Al adatom on Al-terminated D513 Ni2Al3(10-10), unreconstructed surface, lowest-energy termination
functional: RPBE
remark: the same calculation in r2SCAN missed its lab check on pure metals' adatoms
migration energy barrier in the [010] direction: 0.62 eV
saddle-point energy for migration along [010] relative to the path's lowest metastable state: 0.50 eV
Em (⊥ [010]): 0.64 eV

cubic Al₃Sc (scandium trialuminide) [Pm-3m, #221], Rh diffusion via vacancies, replacing aluminum, with an aluminum-site vacancy as its partner
functional: PBEsol on r2SCAN geometries
remark: not checked against measurements; activation energies built on it missed their lab check
migration energy for three-dimensional diffusion: 1.66 eV
highest saddle-point energy for solute jumps, relative to the most stable solute–vacancy pair: 1.66 eV

cubic boron arsenide [F-43m, #216], P hopping between interstitial positions, path: the lowest for long-range travel, charge -1
functional: HSE06
remark: not checked against measurements
migration energy barrier: 1.74 eV
volume of migration, defined as +∂Em/∂p: 1.6 Å^3
strain derivative of the migration barrier for biaxial strain in the (001) plane (tensile positive), minimum over orientations: -32 meV/%
rate of change of the diffusion barrier with equibiaxial tensile strain in the (001) plane, highest value over orientations: -17 meV/%
lowest (signed) strain coefficient of the migration energy among orientations, under uniaxial tension along [110]: -154 meV/%
maximum strain derivative of the migration barrier over orientations, uniaxial stress along [110] (tensile strain positive): 123 meV/%

tetragonal Ti₂N (dititanium nitride) [P4₂/mnm, #136], Si hopping between interstitial positions
functional: HSE06 on r2SCAN geometries
remark: not checked against measurements; a lower, disordered structure isn't counted; a hybrid on so coarse a k-mesh is unreliable in a metal
activation energy for migration in the [001] direction: 0.56 eV

the Zr adatom on Al-terminated D023 Al3Zr(112), ideal cut, lowest-energy termination
functional: RPBE
remark: the same calculation in r2SCAN missed its lab check on pure metals' adatoms; uses lower magnetic states in which it wasn't relaxed
migration energy barrier in the [-110] direction: 0.80 eV
sum of formation and migration energies for diffusion along [-110], stoichiometric composition at 300 °C: 2.40 eV

Rh atom adsorbed on Si-terminated B20-RhSi(110), unreconstructed surface, lowest-energy termination
functional: PBEsol
remark: the same calculation in r2SCAN missed its lab check on pure metals' adatoms; a lower path may exist
Em (⊥ [001]): 1.47 eV
Ea of diffusion ⊥ [001], formation energy included, stoichiometric crystal at 300 °C: 2.75 eV

diffusion of the Al self-interstitial along the coincidence interface of NiAl(110) with two sheets of graphene, commensurate 9:20 surface cells, θ = 30°, ε(graphene) = 0.8%, -1.2%
functional: rev-vdW-DF2
remark: the same calculation in r2SCAN missed its lab check; an idealized interface
energy barrier to migration along [001]: 0.67 eV
energy barrier to migration along [1-10]: 0.76 eV

hexagonal NbN (niobium nitride) [P-6m2, #187], Si diffusion via vacancies, replacing niobium, with a niobium-site vacancy as its partner
functional: r²SCAN
remark: not checked against measurements; activation energies built on it missed their lab check
in-plane migration barrier, (001) plane: 3.44 eV
upper bound on the 3D migration barrier: 3.99 eV
highest saddle-point energy for solute jumps, relative to the most stable solute–vacancy pair: 3.44 eV

Au vacancy on Al/Au-terminated fluorite AuAl2(110), unreconstructed surface
functional: r²SCAN
remark: this method missed its lab check on pure metals' adatoms; its lowest form is Al vacancy plus Al on Au's site; a lower path may exist; may depend on the cell's size; this ideal face wouldn't be stable in equilibrium
migration energy barrier in the [-110] direction: 0.97 eV
sum of formation and migration energies for diffusion along [-110], stoichiometric composition at 300 °C: 2.20 eV
transition state energy ETS along [-110] with the unreconstructed defect as the energy zero: 0.94 eV
Em (⊥ [-110]): 1.74 eV
Ea of diffusion ⊥ [-110], formation energy included, stoichiometric crystal at 300 °C: 2.97 eV
saddle-point energy for migration across [-110] relative to the path's lowest metastable state: 1.71 eV

HfSiO4 [I41/amd], La migration by the interstitial mechanism, path: the lowest for long-range travel along one line, charge +3
functional: PBEsol
remark: not checked against measurements
migration energy barrier: 1.55 eV
volume of migration, defined as +∂Em/∂p: 4.5 Å^3
dE_m/dε for in-plane biaxial strain, (001) plane (ε > 0 in tension): -450 meV/%
lowest (signed) strain coefficient of the migration energy among orientations, under uniaxial tension along [100]: -263 meV/%
maximum strain derivative of the migration barrier over orientations, uniaxial stress along [100] (tensile strain positive): -160 meV/%

the Al vacancy on Al/Mo-terminated A15 Mo3Al(100), ideal cut, lowest-energy termination
functional: r²SCAN
remark: this method missed its lab check on pure metals' adatoms; a lower path may exist; may include the magnetism of the slab's underside; uses lower magnetic states in which it wasn't relaxed; this ideal face wouldn't be stable in equilibrium
migration energy along the faster of two perpendicular surface directions: 2.23 eV
activation energy of diffusion, formation plus migration (along the faster of two perpendicular surface axes, stoichiometric crystal at 300 °C): 4.55 eV
hopping barrier in the slower of two perpendicular in-plane directions: 3.61 eV
activation energy of diffusion, formation plus migration (along the slower of two perpendicular surface axes, stoichiometric crystal at 300 °C): 5.94 eV

trigonal Pt₂Al₃ [P-3m1, #164], Pt_Al–V_Al defect complex
functional: r²SCAN
remark: this method missed its lab check on diffusion in compounds; its lowest form is 2 × Al vacancy plus Pt interstitial
in-plane migration energy Em (⊥ c): 1.34 eV
Q⊥c (formation plus migration), stoichiometric crystal at 300 °C: 5.43 eV
activation energy for basal migration, measured from the lowest-lying metastable configuration on the path: 1.19 eV
energy of the saddle point for in-plane (basal) diffusion above the unreconstructed defect configuration: 1.02 eV